DFT (r2SCAN) predicts that rhombohedral Cr4Cu3S8 (space group R3m, no. 160) has an avg. Bader charge (Cu) of 0.59 e, an avg. Bader charge (Cr) of 1.38 e and an avg. Bader charge (S) of -0.91 e.
DFT (r2SCAN) predicts that orthorhombic Ru7TiO16 (space group Immm, no. 71) has a Drude plasma energy ħΩ_p of 2.13 eV, a v_F,rms of 2.46 ×10⁵ m/s, a product of resistivity and mean free path of 28.7 ×10⁻¹⁶ Ω m², a min. plasma freq. of 1.82 eV, an ω_p,max of 2.30 eV and a product of bulk resistivity and mean free path (ρ_0λ) along the optimal axis of 24.8 ×10⁻¹⁶ Ω m².
DFT (r2SCAN) gives Ti3VMo (space group C2/m) a Drude plasma energy ħΩ_p of 2.32 eV, a v_F,rms of 1.72 ×10⁵ m/s, a product of resistivity and mean free path of 17.7 ×10⁻¹⁶ Ω m², a min. plasma freq. of 2.10 eV, an ω_p,max of 2.47 eV and a product of bulk resistivity and mean free path (ρ_0λ) along the optimal axis of 16.2 ×10⁻¹⁶ Ω m².
DFT (r2SCAN) gives orthorhombic IrBaAs2 (space group Cmcm, no. 63) an average interband contribution to Im(ε) in the 800–2500 nm range of 26.